Simulation summary

| crystal | symmetry | method | shortest Cd–neighbor distance in the first coordination shell [angstrom] | longest Cd bond length in the first coordination shell [angstrom] |
|---|---|---|---|---|
| MgCdCu4Si2Se8 | Pm, no. 6 | DFT (PBEsol) | 2.620 | 2.663 |
| CdHgCl2Br2 | P21/m, no. 11 | PBE+D3(BJ) | 2.669 | 2.793 |